Within DFT (LDA), Ba2RuZnO6 (Fm-3m) (+2% [111] uniaxial strain) (remark: not the ground state) is found to have a magnetization M of 0.18 μB per atom. Sr2Ca2Sb2S (I4/mmm) was studied in DFT-PBEsol, where its directional harmonic mean hole mass ⟨1/m_h*⟩⁻¹ equals 0.331 mₑ, its Voigt–Reuss–Hill shear modulus equals 26.58 GPa, its Hill-averaged Young's modulus equals 65.48 GPa, its c11 equals 98.83 GPa and its c12 equals 8.90 GPa. InGa6P7 (R3m) (-2% (0001) biaxial strain) was studied in DFT-PBEsol (remark: without LO-TO splitting), where its highest phonon wavenumber at q = 0 (without LO–TO splitting) equals 395 cm^-1. Al3InS4Se2 (Cm) was studied in SevenNet-0 (machine-learned potential), where its atomic volume equals 27.4 A^3/atom.